Computed values

* a-In–Ga–Zn–O with cation ratio In:Ga:Zn = 10:1:1, Zn atom (bonded to 4 O; to 5 O without the defect; 2.61 Å from the defect) at an O vacancy (charge 0; the missing O was bonded to 2 In, 1 Ga and 1 Zn; nearest metals In at 1.4 Å, Ga at 1.7 Å, In at 2.5 Å, Zn at 2.6 Å and In at 3.5 Å): r²SCAN (remark: not checked against measurements; a learned potential made the glass; with the core hole its sign may differ) Zn 1s BE shift (initial state only) vs. mean Zn BE of the defect-free film -0.24 eV, Zn 1s binding energy shift without final-state effects, relative to the same atom in the absence of the defect 0.12 eV
* reaction Ir(EtCp)(cod)* + O* → Ir(cyclo[CCH2CH2CHCHCH2CH2CH])(EtCp)* + OH* on Ir(100), cod: 1,5-cyclooctadiene: r²SCAN+rVV10//rev-vdW-DF2 (remark: the same calculation in rev-vdW-DF2 missed its lab check; a lower minimum lies just before the saddle) activation energy relative to the separately adsorbed reactants 1.79 eV
* tetragonal AlN2Ti in I41/amd, helium trapped by the aluminum vacancy, He in a 6N+4Al shell, one Ti atom on an Al site: r²SCAN+rVV10 on rescaled r²SCAN geometries (remark: not checked against measurements; the lone vacancy reconstructs, with one Ti atom moved from its own site to a site of Al) vacancy trapping energy of interstitial helium neglecting zero-point energy (positive when trapping is favorable) 4.03 eV, Eb(He–vacancy) for interstitial He (positive = bound, incl. r²SCAN ZPE) 4.08 eV
* bare Cu(100), surface Cu atom (bonded to 8 Cu, and to Xe of the adsorbate; level with the adsorbate-free surface's top heavy atom) beside reacted XeF2 (split into Xe (on Cu) and 2 × F (on Cu)), coverage 0.99 per nm²: r²SCAN ΔSCF on r²SCAN+rVV10 geometries (remark: its lab check passed, but had no case like this; other products may be lower) Cu 2p3/2 BE (vs. EF, one-point calibration to experiment) 932.52 eV, Cu 2p3/2 core-level shift with respect to the substrate line -0.28 eV, Cu 2p3/2 CLS in the initial-state approximation, relative to the substrate peak -0.63 eV, screening component of the substrate-referenced copper 2p3/2 binding-energy shift 0.35 eV
* Co2Si in Pnma, randomly placed Si vacancies, 6.2 per 100 lattice sites, or 19% of the Si sites, begun with parallel moments, atoms at rest, averaged over directions: PBEsol + Kubo-Greenwood (remark: may be somewhat high, as the method gives the perfect crystal a resistivity too; unreliable and perhaps mostly an artifact, as the method gives even the perfect crystal a sizable resistivity; the host has few or slow carriers, so it may be off severalfold; any ferromagnetism of this host is weak, and may not be real; not fully relaxed) spin-up residual resistivity (spin parallel to the initial moments) 190 μΩ·cm, single-spin-channel residual resistivity ρ0 (spin antiparallel to the initial magnetisation) 300 μΩ·cm
* clean (100)-oriented TiN surface, surface Ti atom (bonded to 5 N, and to I of the adsorbate; 0.1 Å below the adsorbate-free surface's top heavy atom; one of 2 alike) beside the adsorbed product of the step SiH2I2 → SiH2I* + I*, adsorbed at a surface density of 0.86 × 10¹⁴ per cm²: PBEsol ΔSCF on r²SCAN+rVV10 geometries (remark: its lab check passed, but had no case like this; the program warned about the relaxation's electronic state; the product may have lower forms) Ti 2p3/2 core-level shift with respect to the substrate line 0.17 eV
* clean Ge(001)-2×1, band of the bend of GeH bonded to three Ge (2 modes per cell) at the reacting site after the step Si2H6(g) → Si2H5* + H* (at neighbouring atoms of two dimers in one row (bare Ge and bare Ge)), 2.6 nm² cell: rev-vdW-DF2 (remark: not checked against measurements; the product may have lower forms) IIR per cell (E ⊥ surface) 0.3 km/mol
* a-InGaZnO4 obtained at a quenching rate of 3 K ps⁻¹, O atom (bonded to 1 In, 1 Ga and 1 Zn; 3.37 Å from the defect) at an O vacancy (charge +2; the missing O was bonded to 2 In and 1 Ga; nearest metals In at 2.0 Å, Ga at 2.1 Å, Ga at 2.5 Å, In at 2.7 Å and Ga at 3.3 Å): r²SCAN (remark: not checked against measurements; a learned potential made the glass; without the cell's charged background, about 0.2 eV higher per unit of positive charge; with the core hole its sign may differ) O 1s BE shift (initial state only) vs. mean O BE of the defect-free film -0.35 eV, O 1s binding energy shift without final-state effects, relative to the same atom in the absence of the defect -0.06 eV
* N2H4 on NH/Ru(10-15) at a precoverage of 8.9 NH/nm², surface cell area 1.35 nm²: rev-vdW-DF2 minimum adsorbate–surface N–Ru distance 2.21 Å, longest N–H bond in the adsorbed species 1.04 Å, N–N bond length in the adsorbate 1.46 Å
* pristine (001) facet of m-HfO2, F atom (in F3Si; bonded to Si, and to Hf of the surface) of reacted SiF4 (split into F3Si (on Hf and O) and F (on Hf)), adsorbed at a surface density of 0.95 × 10¹⁴ per cm²: r²SCAN on r²SCAN+rVV10 geometries (remark: the surface is metastable, as it has a lower form; other products may be lower) ground-state QTAIM charge of F -0.84 e, Bader charge on core-ionised F, counting the hole's positive charge -0.04 e, adsorbate's uptake of Bader electrons in response to core ionisation (overstates the charge transfer) 0.16
* formation of [Sc(C5H7O2)(OH)(H2O)3]⁺(aq) from [Sc(C5H7O2)(H2O)5]²⁺(aq) with release of H⁺ and H2O into solution, ligand, in any protonation state: acetylacetonate: ωB97M-V/SMD//B3LYP-D4 with 12 explicit outer waters (remark: this method missed its lab check; the method's mean absolute error on like measurements is 1.6 log units) ionisation constant pKa at 25 °C 2.4, standard Gibbs free energy of reaction at 25 °C 13.4 kJ mol⁻¹
* bixbyite yttria, N on the O site next to a vacancy on the Y sublattice, charge -1, spin 1/2, on the Y site with 6 O at a mean 2.28 Å, about C1 symmetry, nucleus: N with 1 O at 1.38 Å and 2 Y at 2.41 to 2.55 Å, part of the defect and with the most spin: r²SCAN on HSE06 geometries (remark: this charge is never the stable one; in a test radical the isotropic part was over 25% off the all-electron value) ¹⁴N isotropic hyperfine coupling constant 51.7 MHz, ¹⁴N anisotropic hyperfine constant b (A∥ = a + 2b) 35.8 MHz
* cubic magnesium oxide (MgO) in Fm-3m, Na on the Mg site next to an interstitial H atom, charge 0, atom: Na with 1 H at 1.79 Å and 6 O at 2.09 to 2.35 Å, part of the defect: r²SCAN ΔSCF (remark: such values missed their lab check, which had only other elements) ΔEB(Na 1s) relative to Na_Mg (q = -1) 0.90 eV, initial-state contribution to the Na 1s core-level shift relative to substitutional Na on the Mg site in charge state -1 0.98 eV, final-state contribution to the Na 1s core-level shift relative to Na on the Mg site in charge state -1 -0.08 eV
* wurtzite aluminum nitride, Ca on the Al site next to Mg on the Al site, charge +1, spin 3/2, about Cs symmetry, nucleus: Mg with 4 N at 1.98 to 2.11 Å, part of the defect, 2.11 Å from the atom with the most spin: r²SCAN on HSE06 geometries (remark: a state with opposed spins is lower; the ground state is unsure) ²⁵Mg quadrupolar coupling constant CQ 13.9 MHz, ∫(ρ↑ − ρ↓) dV over the atom's Voronoi cell 0.006 electrons
* transition state 1 in the aqueous-phase Si–O scission of the SiO2 model cluster SiF3-OSi(OH)3 by HF, 2 further explicit waters, etchant at 1 mol/L, associative path; at this point: Si-F forms and H transfer: ωB97M-V/SMD//B3LYP-D4 Si–O(leaving group) Wiberg bond index 0.77, intrinsic atomic orbital (IAO) charge on the Si center 2.09 e, IAO charge q(O) of the leaving atom -1.02 e, Wiberg bond order of the Si–F bond being formed 0.19
* ordered Hf0.5Zr0.5O2 in P-1, interstitial Ti atom, ordered phase of the alloy: HSE06 (remark: a lower state may be missing; less sure for a partly filled d or f shell; a charge may not be stable; the carriers may be the host's own; the host's gap may be too narrow; this method missed its lab check) (-2/-1) CTL above the VBM 5.32 eV, (-2/-1) CTL below the CBM 0.13 eV
* BN in F-43m, vanadium (V, which isn't a vacancy) on B's site, net spin 1 μB at charge +1 and 2 μB at charge 0: HSE06 mass-weighted lattice relaxation ΔQ between the +1 and 0 charge states 0.52 amu^½ Å, max. atomic displacement, +1/0 0.05 Å
* 4H-silicon carbide in P63mc, B on the Si site next to Mg on the Si site, kk configuration on Si sites, total magnetic moment 2 μ_B for q = +1 and 3 μ_B for q = 0: DD-r²SCAN (remark: the spin is unsure; a lower electronic state was found; such values missed their lab check) E(q = +1, Req of q = 0) − E(q = +1, Req of q = +1) 0.43 eV, Huang–Rhys factor in charge state +1, starting from the geometry of charge state 0 9.5, effective phonon energy ħΩ in charge state +1, along the +1/0 configuration coordinate 39 meV, E(q = 0, Req of q = +1) − E(q = 0, Req of q = 0) 0.77 eV, Huang–Rhys factor in charge state 0, starting from the geometry of charge state +1 13, effective phonon energy ħΩ in charge state 0, along the +1/0 configuration coordinate 56 meV
* wurtzite GaN with 16.7% In on the cation sublattice, film orientation (0001), biaxial strain +1%, one Ga40In8N48 SQS, switching path: uniform, via layered hexagonal: r²SCAN+rVV10 volume per cation at the transition state 23.36 Å3, c/a ratio at the transition state 1.545, theoretical Eg (at the transition state) 1.83 eV
* Bi atom dissolved interstitially in amorphous Ti38B25N37, starting positions at the largest voids, after relaxation, mean over sites: r²SCAN (remark: a learned potential made the glass) net Bader charge on Bi at the saddle point of the lowest-barrier jump -0.41 e, Bader volume of Bi at the transition state of the easiest hop 27.6 Å3, Bi magmom at the transition state of the easiest hop 0 μB, nearest-neighbor distance of Bi at the saddle point of the lowest-barrier hop 2.49 Å
* shorted capacitor of tetragonal (P4mm) PbZr0.5Ti0.5O3 (001) between Ru(0001) electrodes, 11 cation planes thick, ending in PbO, ordered alloy, hcp Ru strained to fit the film, single domain: LDA on r²SCAN+rVV10 geometries (remark: not checked against measurements; an interface reacted) electric field across the film thickness (negative when opposing the polarisation) 2.6 MV/cm
* interstitial H in amorphous In2O3 (in cells of 150 atoms), sample #6 (150 atoms), Fermi level at the CBM, relative to ½H2: HISS (remark: a learned potential made the glass; the activation energy is too high, to judge by measurements on In-Ga-Zn oxides) E_form,min + E_mig (long-range), charge +1 -0.02 eV
* GaF3(01-12) at its fivefold site, reaction Ga* + 3 F* + 3 SiBr4(g) → Ga vacancy + GaBr3(g) + 3 SiFBr3(g) at a top Ga atom (originally bonded to 5 F), 2.01 nm² cell: rev-vdW-DF2//r²SCAN+rVV10 (remark: r2SCAN+rVV10 missed its lab check on which materials etch) total reaction energy per atom removed 0.76 eV
* hexagonal gallium nitride, Be on the Ga site next to a vacancy on the N sublattice, charge 0, atom: N with 1 Be at 1.70 Å and 3 Ga at 1.95 to 1.97 Å, 1.7 Å from the defect: r²SCAN ΔSCF (remark: such values missed their lab check) N 1s core-level shift relative to the perfect crystal -0.23 eV, initial-state N 1s binding-energy shift with respect to the pristine crystal -0.31 eV, screening contribution to the N 1s binding-energy shift with respect to the pristine crystal 0.08 eV
* ZrF4 in amorphous form, reaction Zr* + 4 F* + 4 HNMe2(g) → Zr vacancy + Zr(NMe2)4(g) + 4 HF(g) at a top Zr atom (originally bonded to 6 F), 1.39 nm² surface cell: r²SCAN+rVV10 (remark: this method missed its lab check on which materials etch; one site of one small amorphous model) total reaction energy per atom removed 7.89 eV
* intergranular diffusion of W along the Σ13 (431)[-111] symmetric tilt grain boundary of bcc Mo: PBEsol (remark: the same calculation in r2SCAN missed its lab check) energy of substitutional W above the most favourable W configuration there 0.00 eV, relative stability of the W_Mo–V_Mo pair (energy above the most stable W state there) 1.73 eV, interstitial or interstitialcy W defect energy, with the most stable W state there as zero 2.17 eV
* amorphous SiO2 surface with OSiMe3 and OH coverages of 2.1 and 2.1 nm⁻², respectively, etch step (*O)3Si(OSi(CH3)3) + H2O(g) → (*O)3Si(OH) + Si(CH3)3(OH)(g) (H2O replacing OSi(CH3)3), scission of the 1.59 Å bond at the Si with starting Si-O bonds of 1.59, 1.61, 1.65 and 1.65 Å, in-plane cell area 1.45 nm²: r²SCAN+rVV10 (remark: one patch of a glass that a learned potential made; one site of one small amorphous model) Si-O distance at the transition state (a bond that the reaction forms) 1.81 Å, O-H distance at the transition state (a bond that the reaction forms) 1.27 Å, oxygen–hydrogen separation in the transition state for the bond that breaks 1.16 Å, silicon–oxygen separation in the transition state for the bond that breaks 1.83 Å, TS imag. freq. (lower limit) 868 cm-1
* (0001) surface of hexagonal La2O3, initially bare, after adsorbing 1.7 HCl per square nanometre, 1.20 nm² surface cell: rev-vdW-DF2//r²SCAN+rVV10 shift of the vacuum level from the unmodified surface, relative to the potential deep in the slab 0.35 eV
* amorphous In-Ga-Zn oxide (In:Ga:Zn = 3:1:2), In atom (with a share of the trapped electrons; neighbours O at 2.03, 2.13, 2.13, 2.30 and 2.40 Å; nearest metal In at 2.90 Å; 2.17 Å from the defect) at an O vacancy (charge 0; the missing O was bonded to 4 In; nearest metals In at 2.0 Å, In at 2.1 Å, In at 2.2 Å, In at 2.6 Å and Ga at 3.5 Å): r²SCAN (remark: not checked against measurements; a learned potential made the glass; includes a lasting rearrangement of the glass; with the core hole its sign may differ) In 1s BE shift (initial state only) vs. mean In BE of the defect-free film 0.07 eV, In 1s binding energy shift without final-state effects, relative to the same atom in the absence of the defect 0.09 eV
* tetragonal PbTiO3 in P4mm, Li on Pb's site, with the pure elements as reservoirs: HSE06 (remark: not checked against measurements) formation energy (EF = Eg/2) -1.57 eV, defect charge state q (EF at midgap) -1 e, defect formation energy of the -1 charge state for EF at the valence band edge -0.01 eV
* unsupported (10-10) nanosheet of 6 cation layers taken from the wurtzite polymorph of ZnO (P6_3mc), 2×1 cell, bare, 1 Ga on Zn sites and 1 N on O sites per 34 Å² cell, dopants in the second cation layer: r²SCAN on r²SCAN+rVV10 geometries (remark: not checked against measurements) solution energy (taking up β-Ga2O3 and NH3 and giving off wurtzite ZnO and H2O) 1.418 eV per Ga, change in vacuum-level offset upon doping (face nearer the dopants minus far face) -0.15 eV
* Ti(cyclo[CCHCHCHCHCH])(C6H6) adsorbed on Si/Ti-terminated Ti5Si3(0001): optB88-vdW//rev-vdW-DF2 (remark: the same calculation in rev-vdW-DF2 missed its lab check; the program warned about an electronic state) energy of formation from Ti(s), CH4(g) and H2(g) 8.90 eV